1. In2AlBAs4 (Amm2): DFT (PBEsol) incompressibility 69 GPa